Crystal & System & Theory & Remark & Result \\
\hline
Σ7 (0001) twist grain boundary in hcp Ru & - & r2SCAN meta-GGA & - & largest interstitial void radius, measured to the nearest nucleus 1.98 Å \\
Ti substituting for Al at the metastable form of the coincidence interface of RuAl(110) with O-terminated α-quartz SiO2(0001) & Γ = 1/1.26 atoms/nm², 10:6 interface supercell, twisted by 0°, SiO$_2$ lattice strained 1.1% and -1% & DFT (PBEsol) & the same calculation in r2SCAN missed its lab check; an idealized interface, with no sites tried inside the SiO2; the partner has distorted; the clean interface may be only metastable; the interface was relaxed in a higher electronic state; the conductor would break within itself first; the fracture surfaces are metastable; the bare oxygen-rich face may have a lower form & Rice-Wang change in work of separation per solute atom, solute on the RuAl fracture surface (negative if embrittling) 0.07 eV \\